First-principles data

Calculations on Au2Pt2Mg7 [I4/mmm] with r²SCAN yield a cell volume per atom of 17.6 Å³ per atom. Calculations on Ag4TeS5 [P-1] with r²SCAN+rVV10 yield a cell volume per atom of 21.8 Å³ per atom.